{"formula": "Cr1 Mo1 O6", "sg": "P4/mmm", "xc": "DFT-PBEsol", "remark": "doubtful: it includes the strain energy of another functional's geometry", "energy of formation [eV per atom]": -1.55}